Simulation summary

crystal & system & functional & remark & Ta 4f7/2 BE shift from the substrate signal [eV] & initial-state part of BE(Ta 4f7/2) − BE(substrate Ta 4f7/2) [eV] & relaxation contribution to the Ta 4f7/2 chemical shift with respect to the substrate peak [eV] \\
\hline
bare cubic TaN(100), distorted & surface Ta atom (bonded to 5 N, and to Cl of the adsorbate; 0.7 Å below the adsorbate-free surface's top heavy atom; one of 2 alike) beside intact adsorbed TiCl4, coverage 0.65 per nm² & r2SCAN ΔSCF on r2SCAN+rVV10 geometries & its lab check passed, but had no case like this; the thin slab distorts; the surface is metastable, as it has a lower form; the slab is probably too thin, so it may be 0.4 eV off & 0.08 & -0.03 & 0.11 \\